Simulation summary

[DFT-r2SCAN] BaSrCu2O4 (P4/mmm): volume = 14.1 Å³/atom
[r2SCAN+U] TlAgPuCl5 (C2/c): field gradient Vzz (Tl) = 10.8 ×10²¹ V/m², field gradient's asymmetry (Tl) = 0.85, field gradient Vzz (Ag) = -3.81 ×10²¹ V/m², field gradient's asymmetry (Ag) = 0.83
[DFT-r2SCAN] orthorhombic Y5IrGe2 (Pnma): nearest neighbours (Y–Ir) = 2.72 Å, nearest neighbours (Y–Ge) = 3.02 Å
[DFT-r2SCAN] BaSrPtAu (P3m1): colour CIELAB (L*) = 67, colour CIELAB (a*) = 5, colour CIELAB (b*) = 17, colour CIELAB (C*) = 18
[r2SCAN+rVV10] tetragonal Tl4CdI6 (P4/mnc): band centre from the valence band top (filled shells, I 5p) = -1.50 eV
[DFT-r2SCAN] orthorhombic KSrReH9 (Pnma): width of hyperbolic range = 0.16 eV, mean interband ε2 from 800 to 2500 nm = 4.3
[DFT-r2SCAN] monoclinic SrAgScSe3 (C2/m): field gradient Vzz (Sc) = 0.90 ×10²¹ V/m², field gradient's asymmetry (Sc) = 0.41, quadrupole coupling size (Sc) = 4.79 MHz, highest NQR line (Sc) = 1.01 MHz
[r2SCAN+U] monoclinic CrSnF4 (C2/c): mean Bader basin volume (Cr) = 11.4 Å³, mean Bader basin volume (Sn) = 19.0 Å³, mean Bader basin volume (F) = 14.3 Å³
[r2SCAN+rVV10] monoclinic CdInSnCl5 (C2/c): energy above hull = 112 meV/atom, cohesive energy = 2.90 eV/atom, density = 3.55 g/cm³, formation energy with spin-orbit coupling = -1.148 eV/atom
[r2SCAN + spin-orbit coupling] Sr6N2Te3 (I4/mmm): valence spin splitting = 0.00 meV, valence spin splitting coefficient α = 0.00 eV Å, conduction spin splitting = 0.00 meV, conduction spin splitting coefficient α = 0.00 eV Å
[r2SCAN+rVV10 shifted to the HSE06 gap] monoclinic C5H6O2S3Se (P2_1/c): refractive index at long wavelengths = 1.99, electronic permittivity = 3.98, refractive index at 589 nm = 2.12, birefringence at long wavelengths = 0.155, birefringence at 589 nm = 0.236, onset of direct absorption at 1 per μm = 2.66 eV
[DFT-r2SCAN] orthorhombic Fe3Co (Imma): magnetisation = 2.49 T, spin polarisation at Fermi level = -21 % [measured: Fe3Co (phase not stated): saturation magnetisation = 2.504 T (298 K)]